Simulation summary

formula & symmetry & case & functional & remark & magnetization M [μ_B/atom] & observed \\
\hline
rhombohedral B2 Ca1 Mn2 O7 & R32 & - & PBE+U & - & 0.67 & - \\
trigonal C4 Cr3 Ta3 & P-3m1 & at 5 GPa & GGA-PBEsol & - & 0.22 & - \\
rhombohedral Co2 Fe2 Ni1 & R3m & -4.5% biaxial strain in the (0001) plane & GGA-PBE & - & 1.60 & - \\
Eu3Pd4As4 & Pmmm & - & PBE+U & - & 1.91 & - \\
tetragonal Co5 Ge2 Si3 & P4/mmm & at 8 GPa & r2SCAN meta-GGA & - & 0.38 & - \\
beta-FeB & Pnma & +1% biaxial strain in the (001) plane & GGA-PBE & - & 0.60 & unstrained FeB (FeB type, Pnma): saturation moment per atom = 0.56 μB (bulk magnetic measurements) \\
MnZnO3 & R32 & -1.5% biaxial strain in the (0001) plane & r2SCAN meta-GGA & - & 0.00 & - \\
cubic O6 Re1 Sr2 Zn1 & Fm-3m & - & GGA-PBEsol & - & 0.09 & - \\
rhombohedral Al2 Bi1 O6 V1 & R3 & - & GGA-PBEsol & - & 0.20 & - \\
rhombohedral Fe3 Ga1 O6 & R3 & +1% biaxial strain in the (0001) plane & GGA-PBE & - & 0.50 & - \\
trigonal Cr1 N3 Nb1 Ti1 & P-3m1 & +2.4% uniaxial strain along [0001] & rSCAN & - & 0.41 & - \\
cubic Ge4 Sn1 V3 & P-43m & on the lattice of SnSi3Ge4 & r2SCAN meta-GGA & - & 0.37 & - \\
trigonal Fe1 Ni1 Pt1 & P3m1 & -1.5% biaxial strain in the (0001) plane & GGA-PBE & - & 1.23 & - \\
triclinic Fe2 O14 P4 Sr1 & P-1 & - & vdW-DF-cx & not the ground state & 0.48 & - \\
rhombohedral Fe1 Ga1 O6 Sb2 & R3 & -4.5% biaxial strain in the (0001) plane & GGA-PBE & - & 0.50 & - \\
W3VS7Se & P3m1 & -1.2% biaxial strain in the (0001) plane & PBE+D3(BJ) & - & 0.06 & - \\
tetragonal Bi1 O6 Sr2 V1 & P4/mmm & - & GGA-PBE & not the ground state & 0.09 & - \\
Cu1 F2 & - & nanosheet & MS2 & - & 0.33 & - \\
rhombohedral Ag2 Fe1 O2 & R-3m & - & GGA-PBE & - & 0.26 & - \\
Li2MnFeO4 & P2 & +1.5% uniaxial strain along [010] & LDA+U & - & 0.00 & - \\
tetragonal Er1 Ni2 Si2 & I4/mmm & +1.5% biaxial strain in the (100) plane & GGA-PBEsol & - & 0.52 & - \\
Pt2 Se6 V1 & - & nanosheet & GGA-PBE & - & 0.11 & - \\
rhombohedral Fe3 Ni4 Pt1 & R-3m & +2.25% biaxial strain in the (0001) plane & GGA-PBE & - & 1.37 & - \\
L12 PtNi3 & - & - & r2SCAN meta-GGA & - & 0.71 & saturation moment per atom = 0.38 μB (Cu3Au type (L1_2), ordered, annealed, ordered; extrapolated to 0 K) \\
monoclinic Co3 Li4 Mn1 O8 & P2/m & - & GGA-PBE & - & 0.37 & - \\
Se8 V1 W1 Zr2 & - & nanosheet, +1.2% biaxial strain in its plane & GGA-PBE & not the ground state; doubtful & 0.16 & - \\
rutile MoO2 & - & - & DFT-LDA & - & 0.21 & - \\
CrVSe4 & Cmmm & at 5 GPa & DFT-LDA & - & 0.25 & - \\
rhombohedral Cr3 Hf1 Na2 O8 & R-3m & - & PBE+U & - & 0.57 & - \\
rhodochrosite (MnCO3) & R-3c & +2% biaxial strain in the (10-10) plane, other dimensions held & GGA-PBE & - & 0.00 & - \\
cubic Co4 N1 & Pm-3m & on the lattice of Mn4N & PW91 & - & 1.24 & - \\
tetragonal As1 Ba1 Bi1 Mn1 & I4/mmm & - & PBE+U & - & 0.00 & - \\